Formula & System & Functional & Remark & Result \\
\hline
Si(100)-(2×1)-H (one per dimer atom) with 3.4 F per nm² in place of H & one impact of a neutral 25 eV Ar atom, normal incidence, impact parameter 1.44 Å to F (1.5 Å above the top) and 1.75 Å to Si (at the top), slab at 0 K, depths below the host's highest atom, negative above it & r2SCAN molecular dynamics & one trajectory, not a mean & total kinetic energy of the slab atoms after 284.9 fs 6.88 eV; total kinetic energy of the slab atoms after 325.4 fs 6.10 eV \\
α-quartz SiO$_2$(0001) with 9.7 geminal silanols per nm² plus 2.8 HF per nm² & one impact of a neutral 25 eV Ar atom, incident along the normal, on a line that passes 1.49 Å from H 2.4 Å above the top and 1.65 Å from O 1.6 Å above the top, slab at 0 K, depths below the host's highest atom, negative above it & r2SCAN molecular dynamics & the total energy wasn't well conserved; one trajectory, not a mean & total kinetic energy of the slab atoms after 38.4 fs 5.87 eV; total kinetic energy of the slab atoms after 39.9 fs 7.08 eV; total kinetic energy of the slab atoms after 81.2 fs 9.63 eV; total kinetic energy of the slab atoms after 158.7 fs 10.20 eV; total kinetic energy of the slab atoms after 250.9 fs 9.11 eV; total kinetic energy of the slab atoms after 304.8 fs 7.54 eV \\
clean MgO(100) surface & one impact of a neutral 25 eV Ar atom, incident normally, aim point 0.1 Å from the uppermost atom, O, path passing top-level O at 0.09 Å and Mg 2.1 Å below the top at 0.10 Å, slab at 0 K, depth is distance below the host's highest atom, negative above it & r2SCAN molecular dynamics & the total energy wasn't well conserved; one trajectory, not a mean & total kinetic energy of the slab atoms after 188.4 fs 8.08 eV \\
self-standing graphene sheet & one impact of a neutral 15 eV Ar atom, incident along the normal, aimed at a point 0.1 Å from the highest C atom, on a line that passes 0.10 Å from C at the top and 1.36 Å from C at the top, slab at 0 K, depths below the host's highest atom, negative above it & r2SCAN molecular dynamics & one trajectory, not a mean & total kinetic energy of the slab atoms after 1.3 fs 0.00 eV; total kinetic energy of the slab atoms after 8.9 fs 0.00 eV; total kinetic energy of the slab atoms after 16.8 fs 0.10 eV; total kinetic energy of the slab atoms after 28.6 fs 3.34 eV; total kinetic energy of the slab atoms after 70.2 fs 7.77 eV; total kinetic energy of the slab atoms after 98.8 fs 7.42 eV \\
clean GaN(10$\bar{1}$0) surface & one impact of a neutral 15 eV Ar atom, normal impact, line of incidence missing the top N by 1.79 Å and the Ga 0.3 Å below the top by 1.80 Å, substrate at 0 K, z measured downward from the highest host atom, z < 0 above & r2SCAN molecular dynamics & one trajectory, not a mean & total kinetic energy of the slab atoms after 204.3 fs 5.52 eV \\
hydroxylated monoclinic HfO2(-111), with 2.3 terminal OH, 2.3 bridging OH and 2.3 H2O per nm² & one impact of a neutral 50 eV Ar atom, incident along the normal, on a line that passes 1.16 Å from H 0.2 Å above the top and 1.18 Å from O 0.3 Å below the top, slab at 0 K, depths below the host's highest atom, negative above it & r2SCAN molecular dynamics & the total energy wasn't well conserved; one trajectory, not a mean & total kinetic energy of the slab atoms after 0.8 fs 0.00 eV; total kinetic energy of the slab atoms after 5 fs 0.00 eV; total kinetic energy of the slab atoms after 9.2 fs 0.03 eV; total kinetic energy of the slab atoms after 13.4 fs 0.80 eV; total kinetic energy of the slab atoms after 17.8 fs 4.75 eV; total kinetic energy of the slab atoms after 22.7 fs 9.98 eV \\
one-layer-thick 2D WSe$_2$ & one impact of a neutral 35 eV Ar atom, normal incidence, aimed 0.1 Å from the center of the widest gap in the top layer, impact parameters 1.81 and 1.94 Å to two top-layer Se atoms, slab temperature 0 K, depth measured from the topmost host atom (negative above it) & r2SCAN molecular dynamics & one trajectory, not a mean & total kinetic energy of the slab atoms after 1 fs 0.00 eV; total kinetic energy of the slab atoms after 6 fs 0.00 eV; total kinetic energy of the slab atoms after 11 fs 0.00 eV; total kinetic energy of the slab atoms after 16.2 fs 0.04 eV; total kinetic energy of the slab atoms after 21.7 fs 0.46 eV; total kinetic energy of the slab atoms after 22.9 fs 0.69 eV \\